Simulation summary

- Pd2Pt4Cu (#12): r2SCAN R at λ = 450 nm 69 %, R at λ = 550 nm 74 %, R at λ = 633 nm 76 %, R at λ = 650 nm 77 %
- Sr2MgAg3Sb4 (#115): r²SCAN+rVV10 R at λ = 450 nm 42 %, R at λ = 550 nm 42 %, R at λ = 633 nm 35 %, R at λ = 650 nm 34 %
- Sr3PdIn3Sn2 (P-62m): r2SCAN R at λ = 450 nm 50 %, R at λ = 550 nm 55 %, R at λ = 633 nm 61 %, R at λ = 650 nm 62 %
- Ca2LaAu6 (P6/mmm): r2SCAN R at λ = 450 nm 39 %, R at λ = 550 nm 51 %, R at λ = 633 nm 51 %, R at λ = 650 nm 51 %